Calculations on the metathesis reaction SiH2I2 + SiCl(CH3)3 → SiHClI2 + SiH(CH3)3 in the gas phase with transition-state theory with Eckart tunneling on ωB97M-V//ωB97X-D3(BJ) (remark: not checked against measurements) yield a log10 of the reaction probability per collision (100 °C, high-pressure limit) of -30.1, a log10 of the reaction probability per collision (200 °C, high-pressure limit) of -25.0, a log10 of the reaction probability per collision (300 °C, high-pressure limit) of -21.6 and a log10 of the reaction probability per collision (400 °C, high-pressure limit) of -19.3.

With rev-vdW-DF2, we obtain for the reaction RhCl3* + Si* → RhCl2* + SiCl* on Si-terminated MnP-type RhSi(011) (axes b < a < c) precovered with 12.6 Si per nm² (periodic surface cell of 1.58 square nanometres) (remark: the barrier may be too high, as the path starts above the reactants' lowest state; the surface itself rearranges; the layer rearranges into a higher form than its reference, and a lower one may exist; the search may have missed a lower arrangement of the layer; further bonds break past the saddle) a Rh-Cl distance in the transition state (breaking bond) of 2.49 Å, a Cl-Si distance in the transition state (forming bond) of 2.83 Å, a magnitude of the transition state's imaginary frequency (rigid slab) of 39 cm-1, a net Bader charge on the adsorbate in the transition state of -1.82 e and a zero-point correction to the forward barrier of -0.02 eV.